monoclinic InPd2Ca2 (C2/c) (r2SCAN-relaxed structure, b < c < a) was studied in r²SCAN with spin–orbit coupling, where its product ρλ of resistivity and mean free path (constant mean free path, from the conductivity's mean over directions) equals 32.8 ×10⁻¹⁶ Ω m². Within r²SCAN+rVV10, an AbA-BcB-stacked parallel H-MoTe2 bilayer (strain: -1% biaxial, stacking order: bottom → top, anions: uppercase) (remark: not checked against measurements) is found to have a calculated band gap of 1.14 eV. Within r²SCAN+rVV10, the band of the skeletal bend at Al bonded to six O (mixed with the Hf-O stretch of O bonded to three Al and Hf; antisymmetric Al-O stretch of O bonded to three Al and Hf; one mode per cell) at the reacting site after the step HfCl4 → HfCl3* + Cl* on bare α-Al2O3(0001) slab (slab model with a cell area of 1.4 nm²) (remark: such values missed their lab check in r2SCAN+rVV10; the product may have lower forms) is found to have a harmonic wavenumber of 760 cm-1. Within a collision-limit estimate on PBE0-D3(BJ) with Lindemann falloff, the gas-phase reaction Al(CH3CH(CH3)O)I2 → Al(CH3CH(CH3)O)I + I (remark: not checked against measurements) is found to have a log10 of an upper bound on the rate constant in s⁻¹ (300 °C, in 100 Pa of N2) of -12.7. The reaction SiH3CH3(g) → SiH2CH3* + H* (dissociative adsorption) at two neighbouring atoms of a step's edge (bare Si and bare Si) on otherwise H-covered Si(001)-2×1 with unrebonded SB steps (4.73 nm² cell) was studied in transition-state theory on rev-vdW-DF2//r²SCAN+rVV10 (remark: r2SCAN+rVV10 missed its lab check on barriers; a spin crossing wasn't calculated), where its log10 of the rate of crossing the barrier in s⁻¹ (from the gas at 1 Torr, per free site, 400 °C) equals 3.7, its log10 of the rate of crossing the barrier in s⁻¹ (from the gas at 1 Torr, per free site, 600 °C) equals 3.3, its log10 of the rate of crossing the barrier in s⁻¹ (from the gas at 1 Torr, per free site, 800 °C) equals 3.1, its log10 of the rate of crossing the barrier in s⁻¹ (from the gas at 1 Torr, per free site, 1000 °C) equals 3.0, its log10 of the rate constant of crossing the barrier in s⁻¹ (from the adsorbed state, 400 °C) equals 11.3 and its log10 of the rate constant of crossing the barrier in s⁻¹ (from the adsorbed state, 600 °C) equals 11.5. Within r2SCAN meta-GGA, an O atom (bonded to 1 In, 1 Ga and 2 Zn; 3.45 Å from the defect) at an O vacancy (charge 0; the missing O was bonded to 1 In, 1 Ga and 2 Zn; nearest metals Zn at 1.5 Å, Ga at 2.0 Å, Zn at 2.3 Å, In at 2.9 Å and Ga at 3.3 Å) in amorphous InGaZnO4 (remark: not checked against measurements; a learned potential made the glass; with the core hole its sign may differ) is found to have an initial-state O 1s binding-energy shift (relative to its element's mean in the defect-free film) of 0.04 eV and an initial-state O 1s binding-energy shift (relative to the same atom without the defect) of 0.02 eV. ring-opening reaction of cyclo[C(C)CCHCHCH]* to adsorbed CCHCHCHCC over Rh(111) was studied in harmonic transition-state theory on r²SCAN+rVV10//rev-vdW-DF2 (remark: the same calculation in rev-vdW-DF2 missed its lab check on barriers; the slab's lower magnetic state isn't used), where its log10 of the forward rate constant in s⁻¹ (200 °C) equals 5.5, its log10 of the forward rate constant in s⁻¹ (300 °C) equals 7.0, its log10 of the forward rate constant in s⁻¹ (400 °C) equals 8.0 and its log10 of the backward rate constant in s⁻¹ (300 °C) equals 2.9. Within LAK on r²SCAN geometries, an In atom (bonded to 5 O; 2.96 Å from the defect) at an O vacancy holding one H (charge +1; as H on metal; the missing O was bonded to 4 In; nearest metals In at 2.0 Å, In at 2.5 Å, In at 2.6 Å, In at 3.0 Å and In at 3.7 Å) in amorphous In2O3 (remark: such values missed their lab check, which had only other elements; a learned potential made the glass) is found to have a quadrupole coupling C_Q of ¹¹⁵In of 304 MHz. the TS geometry for migration of atomic sulfur into the RuAl(100) surface terminated by Al (between the most stable absorbed states of S at depths ≤ 2.15 Å and 2.15–4.3 Å, at 1.4 atoms/nm²) was studied in rev-vdW-DF2 (remark: the saddle leads to a state with a displaced host atom), where its vibrational frequency of S in the fixed host (lower of two modes across the path) equals 347 cm⁻¹ and its vibrational frequency of S in the fixed host (higher of two modes across the path) equals 440 cm⁻¹. An O atom (bonded to 1 In and 2 Ga; 3.00 Å from the defect) at interstitial H (charge +1; as a hydroxyl; nearest metals Ga at 2.3 Å, Zn at 2.4 Å, Ga at 2.5 Å, Zn at 2.7 Å and Ga at 2.9 Å) in non-crystalline In–Ga–Zn oxide with [In]:[Ga]:[Zn] = 1:2:1 was studied in LAK on r²SCAN geometries (remark: such values missed their lab check; a learned potential made the glass), where its quadrupole coupling C_Q of ¹⁷O equals 5.31 MHz. the B-decorated Σ9 (114)[1-10] symmetric tilt grain boundary in bcc W (interstitial solute, 4.69×10¹⁴ atoms/cm²) was studied in r2SCAN meta-GGA, where its shortest B-W distance equals 2.24 Å, its Bader charge of the B solute equals -1.24 e and its expansion normal to the boundary, relative to the clean one equals 0.12 Å. Within rev-vdW-DF2, gaseous Ir(nbd)(C5H5) (from the crystal with space group C2/c, 8 formula units per primitive cell, hypothetical packing copied from the Co analogue, an ordered model of a disordered crystal) is found to have a dipole moment of 0.27 D and a mean Ir-C bond length of 2.201 Å. Within transition-state theory on r²SCAN+rVV10, the reaction MoO2Cl2 → MoO2Cl* + Cl* at a full inhibitor layer of thiophene (bound by thiophene → C4H3S* + ½ H2; 3.9 per nm²) on clean (100) surface of TiN (1.78 nm² periodic slab, gas held at 10 Pa) (remark: not checked against measurements; an unconfirmed saddle; its electronic state is in doubt; other bonds change too; the product can fall back, so it assumes a further step that takes 1 s; with estimated vibrations) is found to have a log10 of the net rate per site in s⁻¹, ignoring competing reactions (250 °C) of 2.9, a log10 of the net rate per site in s⁻¹, ignoring competing reactions (400 °C) of 1.1 and a log10 of the net rate per site in s⁻¹, ignoring competing reactions (550 °C) of -1.6. the reaction MoH2Cp2* → MoHCp2* + H* on Mo(110) precovered with 4.6 H per nm² (1.75 nm² cell) was studied in RPBE//rev-vdW-DF2 (remark: the clean surface's value is doubtful), where its energy of the transition state less that on the clean surface, both relative to the gas equals 0.12 eV. Within r²SCAN+rVV10, HfCl4 adsorbed on a full inhibitor layer of pivalic acid (bound by tBuCOOH + OH* → C5H9O2* + H2O; 2.8 per nm²) on a-SiO2 (4.1 OH/nm²) (1.45 nm² periodic slab model) (remark: one patch of a glass that a learned potential made; the slab has a lower form) is found to have a shortest distance from the molecule's Cl to the surface's H of 2.48 Å, a shortest distance from the molecule's Hf to the surface's O of 2.34 Å, a shortest distance from the molecule's Hf to an inhibitor's O of 2.20 Å, a height of the precursor's Hf above the undisturbed layer's top heavy atom of -2.5 Å and a net Bader charge of the adsorbed molecule of -0.06 e. Within HSE06 (relaxed in HSE06), an O vacancy holding two H in amorphous In-Zn oxide (In:Zn = 1:5) (over 6 sampled electron-trap-capable sites, EC − EF = 0 eV) (remark: a learned potential made the glass; not checked against measurements) is found to have a share of sites whose stable charge is +2 of 100 %.